First-principles data

According to PBEsol, monoclinic Rb₂CaZn₂S₄ [C2/m, No. 12] has an a-axis length of 15.18 Å, a cell length b of 3.956 Å, a unit-cell edge length c of 7.713 Å, a density of 3.570 g/cm3, an average distance from each atom to its closest neighbor of 2.587 Å and a β (conventional cell) of 109.2 °.

At the HSE06 level, tetragonal GeTiO₃ [P4mm, No. 99] shows a cell volume per atom of 12.8 Å^3/atom.

At the PBEsol level, hexagonal PbGeTeO₆ [P-6c2, No. 188] shows an electron effective mass of 0.40 m_0.

At the HSE06 level, orthorhombic copper titanate (CuTiO₃) [Pnma, No. 62] shows a maximum atom-resolved spin moment of 0.753 μB.

At the r2SCAN+D3(BJ) level, CBrN [I4mm] shows an electron effective mass of 0.74 m_0.

According to HLE17, AgInSe2 [P42/m] has an electron effective mass of 0.56 m_0.

According to DD-RSH-CAM, BiSb7O12 [P1] has a calculated band gap of 3.49 eV.

At the B3LYP level, rhombohedral ordered ScIn₀.₅Ga₀.₅O₃ [R3, No. 146] (R3 configuration, 33% heteroatomic pairs) (remark: doubtful: it includes the strain energy of another functional's geometry) shows a total energy minus that of the R-3 configuration in which 67% of pairs are unlike of -7.928 meV per atom.

At the HSE06+D3 level, monoclinic C₁₂H₆N₂O₂S [P2₁/c, No. 14] (under an applied pressure of 6 GPa) shows a maximum first-shell bond length around hydrogen of 1.080 Å and a volume change of -20.51 %.

At the rVV10 level, monoclinic C₁₃H₁₀N₄O₅ [C2, No. 5] shows a calculated band gap of 1.66 eV.

At the OFR2 level, LuCuSSe [C2/m] shows a calculated band gap of 1.38 eV.

At the BEEF-vdW level, 1T''-vanadium ditelluride shows a D(E) averaged from about 0.4 eV below to about 0.4 eV above EF of 0.671 states/eV per atom.

At the PBE+U level, triclinic Na₂Ni₅Ge₄O₁₄ [P-1, No. 2] shows a net magnetization of 0.08 Bohr magnetons per atom.

According to HSE06, tetragonal BeZnTe₂ [I-42d, No. 122] has a calculated band gap of 2.78 eV.

At the r2SCAN level, trigonal Mn₂FeCoNi₂ [P3m1, No. 156] (shear strain of +1.5% between the [11-20] and [1-100] directions) shows an average distance from each atom to its closest neighbor of 2.444 Å, a shortest Co–neighbor distance in the first coordination shell of 2.416 Å and a maximum first-shell bond length around cobalt of 2.928 Å.

At the r2SCAN level, orthorhombic Nb₃HfO₈ [Pmmm, No. 47] shows a cell volume per atom of 12.0 Å^3/atom.